Simulation summary

DFT (r2SCAN) predicts that La4Au2Zn5Ag (space group Fmm2) (remark: doubtful: the cell and its end members may not have kept one structure) has a ΔE_mix vs. Pmm2 La2AuAg3 and Pmm2 La2AuZn3 of -4.593 meV per atom.